At the r2SCAN+U level, NbVF₆ in Fm3̄m shows a theoretical least direct gap of 0.62 eV.